compound	space group	system	theory	remark	minimum resonant phonon-scattering frequency, sharp or broad, from the phase shifts δ(ω) [THz]
α-Al2O3	-	Sc_{Al}, neutral charge state	PBEsol (partly with r2SCAN force constants) + T-matrix	not checked against measurements	7.1
3C-SiC	F-43m	Ni_{Si}, in the q = +2 charge state	PBEsol (partly with r2SCAN force constants) + T-matrix	not checked against measurements; the defect's scattering is probably a little low; a charged defect's resonance can depend on the cell's size; from a small supercell, whose images affect the defect strongly	6.0
zinc blende InP	-	C_{In}, neutral charge state, spin S = 1/2, off-site relaxation of carbon	r2SCAN + T-matrix	not checked against measurements; leaves out scattering by the defect's spin or reorientation	3.0
diamond-cubic Ge	Fd-3m	Ni on Ge's site, neutral	PBEsol (partly with r2SCAN force constants) + T-matrix	not checked against measurements; rough, as its electronic state depends on the k-points; the host's gap nearly or wholly closes in this functional; rough, as an atom is too loosely held to be harmonic; the force constants are rough	0.70
B3 AlAs	-	Cu_{i}, in the q = +1 charge state	PBEsol (partly with r2SCAN force constants) + T-matrix	not checked against measurements; the defect's scattering is probably a little low; a charged defect's resonance can depend on the cell's size	1.7
ZnInGaO4	R3m	Y_{Zn}, modeled as ordered, charge state q = +1	HSE06 (partly with r2SCAN force constants) + T-matrix	not checked against measurements; the defect's scattering is probably a little low; a charged defect's resonance can depend on the cell's size; the real, disordered material conducts heat much less well	5.5
hexagonal GaN	-	Au_{Ga}, in the q = -2 charge state	r2SCAN + T-matrix	not checked against measurements; the defect's scattering is probably a little low; a charged defect's resonance can depend on the cell's size	1.4
zinc blende AlP	F-43m	B_{i}, in the q = +1 charge state	HSE06 (partly with r2SCAN force constants) + T-matrix	not checked against measurements; the defect's scattering is probably a little low; a charged defect's resonance can depend on the cell's size; from a small supercell, whose images affect the defect strongly	2.7